Calculated properties

PBEsol gives Fe3AlB [Pm-3m] (on the lattice of Fe3AlC) a density of states within about 0.2 eV of the Fermi level of 0.796 states/eV per atom, a spin polarisation near the Fermi level of -44.46 % and a largest spin moment on one atom of 1.364 μB.